Simulation summary

According to r²SCAN+rVV10, amorphous SiO2-B2O3-P2O5 (molar ratio 63:20.5:16.4) (remark: a learned potential made the glass; this method failed its lab check; its conductivities tend to be low) has a κ at 300 K in the Allen-Feldman model of 0.752 W/(m·K) and a thermal diffusivity (300 K) of 0.442 mm²/s.
At the r²SCAN+rVV10 level, amorphous ZnO-Ga2O3-SnO2 (molar ratio 65.8:24.2:9.9) (remark: a learned potential made the glass) shows a harmonic phonon specific heat at 100 K of 0.215 J/g·K, a harmonic phonon specific heat at 150 K of 0.311 J/g·K, a harmonic phonon specific heat at 200 K of 0.384 J/g·K, a harmonic phonon specific heat at 250 K of 0.439 J/g·K, a harmonic phonon specific heat at 300 K of 0.478 J/g·K and a harmonic phonon specific heat at 400 K of 0.529 J/g·K.